DFT results

CdAs2O6 [P-31m], (11-20) surface, 9.8 Å film by DFT-PBEsol → mean distance to the closest neighbouring atom 1.847 Å, z_max − z_min of the slab's atomic positions 9.319 Å, minimum interatomic distance 1.688 Å